Calculated properties

SevenNet-0 (machine-learned potential) predicts that neutral Va_Ru in Hf2RuSi2 (space group C2/m) (30-atom host supercell, chemical potentials taken from the elemental phases) has a formation energy E_f of 1.79 eV.

r²SCAN predicts that neutral Sn_Zr in ZrRu2Sn (space group P4/mmm) (32-atom host supercell, chemical potentials taken from the elemental phases) has a formation energy E_f of 1.82 eV.

HSE06 predicts that neutral Mg_Y in MgY2SiO6 (space group R-3) (40-atom host supercell, chemical potentials taken from the elemental phases) (remark: doubtful: it includes the strain energy of another functional's geometry) has a formation energy E_f of 6.20 eV.

r²SCAN predicts that a neutral Al-on-Ni antisite (site 1 of 2) in Ni2CuAl3 (space group P21/m) (24-atom cell, from the pure elements) has a formation energy E_f of 2.14 eV.

PET-OMat-S (machine-learned potential) predicts that a neutral Cu vacancy in AgCuIn4 (space group Fmmm) (24-atom cell, from the pure elements) has a formation energy E_f of 0.24 eV.

r²SCAN predicts that neutral O_i in ordered Ba0.5Sr0.5Zn (space group P4/mmm) (32-atom host supercell, chemical potentials taken from the elemental phases) has a formation energy E_f of -4.32 eV.

r²SCAN gives a neutral I vacancy in Rb4AuICl2 (space group P2/m) (32-atom cell, from the pure elements) a formation energy E_f of 3.85 eV.

mBEEF predicts that neutral Au_Ni in AuNiBi2 (space group P-3m1) (36-atom host supercell, chemical potentials taken from the elemental phases) (remark: doubtful: it includes the strain energy of another functional's geometry) has a formation energy E_f of -0.18 eV.

MACE-MPA-0 (machine-learned potential) predicts that neutral H_i in Ba5Mg4In4 (space group P-1) (26-atom host supercell, chemical potentials taken from the elemental phases) has a formation energy E_f of -0.71 eV.

r2SCAN+D3(BJ)-ATM predicts that a neutral Li-on-Al antisite in LiZn2AlO4 (space group I-42m) (40-atom cell, from the pure elements) has a formation energy E_f of 7.85 eV.

LDA predicts that neutral Te_Zn (site 6 of 7) in CdZn7SeTe7 (space group P1) (32-atom host supercell, chemical potentials taken from the elemental phases) (remark: doubtful: it includes the strain energy of another functional's geometry) has a formation energy E_f of 2.17 eV.

OFR2 gives neutral Ba_i in BaPbHf2O6 (space group Amm2) (30-atom host supercell, chemical potentials taken from the elemental phases) (remark: doubtful: it includes the strain energy of another functional's geometry) a formation energy E_f of 1.52 eV.

HSE06 gives neutral Sc_Ru (site 2 of 3) in Sc6Ru5Ge (space group Immm) (24-atom host supercell, chemical potentials taken from the elemental phases) (remark: doubtful: it includes the strain energy of another functional's geometry) a formation energy E_f of 2.04 eV.

rev-vdW-DF2 predicts that neutral Va_Te (site 4 of 5) in Cd6SeTe5 (space group P1) (24-atom host supercell, chemical potentials taken from the elemental phases) (remark: doubtful: it includes the strain energy of another functional's geometry) has a formation energy E_f of 2.24 eV.

HSE06 gives neutral Va_Te (site 2 of 4) in trigonal Ge4Sb2Te7 (52-atom host supercell, chemical potentials taken from the elemental phases) (remark: doubtful: it includes the strain energy of another functional's geometry) a formation energy E_f of 1.54 eV.

AM05 gives neutral Va_Cu in AuCu2InS4 (space group I-42m) (32-atom host supercell, chemical potentials taken from the elemental phases) a formation energy E_f of 1.37 eV.

HSE06 gives neutral Al_Ga in ScZnGaAl (space group Pmmm) (32-atom host supercell, chemical potentials taken from the elemental phases) (remark: doubtful: it includes the strain energy of another functional's geometry) a formation energy E_f of 0.15 eV.

HSE06 gives neutral Pt_Rh (next to 3 Ga, 1 Pt and 8 Rh) in Rh6PtGa (space group C2/m) (32-atom host supercell, chemical potentials taken from the elemental phases) (remark: doubtful: it includes the strain energy of another functional's geometry) a formation energy E_f of -0.06 eV.

HSE06 gives neutral Va_Sn in Hf2SnSb3 (space group P-4m2) (24-atom host supercell, chemical potentials taken from the elemental phases) (remark: doubtful: it includes the strain energy of another functional's geometry) a formation energy E_f of -0.05 eV.

PET-OMat-S (machine-learned potential) predicts that a neutral Br vacancy (site 2 of 3) in ZrBr2Cl (space group Amm2) (32-atom cell, from the pure elements) (remark: doubtful: it includes the strain energy of another functional's geometry) has a formation energy E_f of 3.18 eV.

GGA-PBEsol gives a neutral Se interstitial in CsKSeF6 (space group P312) (27-atom cell, from the pure elements) a formation energy E_f of 3.11 eV.

GGA-PBEsol predicts that neutral Ni_Al in NiCu2Al4 (space group I4/mmm) (28-atom host supercell, chemical potentials taken from the elemental phases) has a formation energy E_f of 0.25 eV.

HSE06 gives neutral Va_Ge (site 5 of 6) in SnGe6STe6 (space group Cm) (42-atom host supercell, chemical potentials taken from the elemental phases) (remark: doubtful: it includes the strain energy of another functional's geometry) a formation energy E_f of 0.38 eV.

SCAN+rVV10 predicts that neutral Va_Au in Y4AuGaO (space group P21/m) (28-atom host supercell, chemical potentials taken from the elemental phases) (remark: doubtful: it includes the strain energy of another functional's geometry) has a formation energy E_f of 3.68 eV.